{"compound": "HfZrSe3Te", "space_group": "Pm", "system": "sheet, 2 layers", "method": "PBE+D3(BJ)", "nearest-neighbor distance averaged over all atoms [angstrom]": 2.703, "vertical distance between the top and bottom atoms [angstrom]": 9.746, "mean interlayer d-spacing [angstrom]": 6.292}